formula	space group	system	theory	remark	result
gaseous SeCl(OMe)	-	name: chloro(methoxo)selenium	r²SCAN-D4//ωB97X-D3(BJ)	not checked against measurements	vertical ionization energy 8.79 eV; adiabatic ionization energy 8.50 eV; vertical electron affinity 0.23 eV; adiabatic electron affinity 1.83 eV; anion vertical detachment energy 3.21 eV
Al<sub>7</sub>BN<sub>8</sub>	Cm	Zn<sub>Al</sub>, atomically ordered alloy, substitution at the 4b Wyckoff site, 4 neighbouring N atoms, average site–N distance 1.90 Å	HSE	a charge may not be stable; the host's gap may be too narrow; not checked against measurements	transition level above valence band (+3/+2) 0.02 eV; transition level below conduction band (+3/+2) 5.04 eV
amorphous phase of In-Ga-Zn-O with 3:1:1 cation stoichiometry	-	Zn atom (neighbours O at 1.97, 1.97, 1.99 and 2.11 Å; nearest metal In at 3.09 Å), quenched sample no. 3, free of defects	HSE06 ΔSCF on r²SCAN geometries	not checked against measurements; a learned potential made the glass	core-level Zn 2p binding-energy shift (relative to its element's mean in the defect-free film) -0.04 eV
sinoite (disilicon dinitride oxide)	-	C<sub>N</sub>-v<sub>N</sub> complex, charge -1, spin 1/2, about C1 symmetry, nucleus: Si with 1 O at 1.64 Å and 2 N at 1.72 to 1.75 Å, with the most spin	HSE	the isotropic part lacks core polarization	isotropic ²⁹Si hyperfine coupling a -802 MHz; axial ²⁹Si hyperfine coupling b (A∥ = a + 2b) -46.8 MHz
single N-for-O substitution in an amorphous oxide with cation composition In:Ga:Zn = 2:1:1	-	in place of an O atom that was bonded to Ga at 1.83 and 1.88 Å and In at 2.12 Å, Fermi level at the bottom of the conduction band, with 1/2 N<sub>2</sub> and 1/2 O<sub>2</sub> as references	DD-PBE0	a learned potential made the glass; not checked against measurements, and a related check on crystals missed; a single hole may be bound too weakly; one site in one model	formation energy (charge 0) 4.73 eV
amorphous In-Zn oxide (In:Zn = 1:5)	-	O atom (bonded to 2 In and 2 Zn; 2.61 Å from the defect) at an O vacancy (charge 0; the missing O was bonded to 3 In and 2 Zn; nearest metals In at 1.5 Å, Zn at 2.2 Å, Zn at 2.3 Å, In at 2.6 Å and In at 2.6 Å)	LAK on r²SCAN geometries	such values missed their lab check; a learned potential made the glass; the sign means little, as η is near 1	quadrupole coupling C_Q of ¹⁷O -2.64 MHz
gaseous In(NMe2)	-	name: (dimethylamido)indium	ωB97M-V without VV10//ωB97X-D3(BJ)	not checked against measurements	mean static electronic polarizability 12.5 Å³
indium gallium zinc oxide	P2/m	Sn<sub>In</sub>-v<sub>In</sub> complex, Ga and Zn ordered in rows, charge -1, spin 1/2, on the In site with 6 O at a mean 2.19 Å and the In site with 6 O at a mean 2.19 Å, about C1 symmetry, nucleus: O with 1 Zn at 2.02 Å and 2 In at 2.23 Å, with the most spin	HSE	-	principal ¹⁷O hyperfine value (smallest in size) 82.1 MHz; principal ¹⁷O hyperfine value (middle in size) 83.0 MHz; principal ¹⁷O hyperfine value (largest in size) -316 MHz; core-polarization part of the isotropic ¹⁷O hyperfine coupling 114 MHz
aqueous oxidation of the Si-Si bond of SiH(OH)-Si on an edge of a ten-atom cage cut from silicon and capped with H, as on a (100) face (a cluster model of silicon) by peracetic acid	-	3 more waters included explicitly, 1 mol dm⁻³ etchant, oxidation proceeds stepwise	ωB97M-V/SMD//B3LYP-D4	this method missed its lab check; a lower path may exist	gas-phase electronic part of the Gibbs energy barrier at 25 °C 22.0 kJ/mol; continuum solvation part of the Gibbs energy barrier at 25 °C -2.4 kJ/mol; zero-point part of the Gibbs energy barrier at 25 °C 3.4 kJ/mol; thermal enthalpy part of the Gibbs energy barrier at 25 °C 2.3 kJ/mol; entropic (-TΔS) part of the Gibbs energy barrier at 25 °C 53.2 kJ/mol
wurtzite AlN with Mg on 8.33% of the cation sites and O on 8.33% of the anion sites	-	0 GPa, Al<sub>44</sub>Mg<sub>4</sub>N<sub>44</sub>O<sub>4</sub> quasirandom supercell, single configuration	GGA-PBEsol	-	longitudinal sound speed along c at open circuit 10.45 km/s
Ge(100)-(2×1) with one OH and one H per dimer, all OH on the same side of the dimer row	-	reaction O-H* + SiH3(NiPr2) → O-SiH3* + HNiPr2 (first ligand exchange), 1.28 nm² surface cell	rev-vdW-DF2//r²SCAN+rVV10	r2SCAN+rVV10 missed its lab check on barriers; a higher saddle may lie on the way; includes a rearrangement after desorption	overall barrier (largest rise from any state to a later one, desorption included) 0.43 eV
the reaction Rh(acac)(cod)* → Rh(cod)* + acac* on Rh(111) precovered with 1.3 acac per nm²	-	1.57 nm² cell, acac: acetylacetonate, cod: 1,5-cyclooctadiene	harmonic transition-state theory on RPBE//rev-vdW-DF2	may be too fast, as any rise to the separated fragments isn't counted	log10 of the reaction probability per collision from the gas (300 °C, if the layer doesn't block it) -19.9